Calculated properties

| crystal | symmetry | functional | result |
|---|---|---|---|
| monoclinic KCr5Te8 | No. 12 | HSE06 | calculated gap of one spin 1.40 eV |
| LaAl3 | Cmcm | r²SCAN | width of hyperbolic range 0.00 eV; mean interband ε2 from 800 to 2500 nm 45 |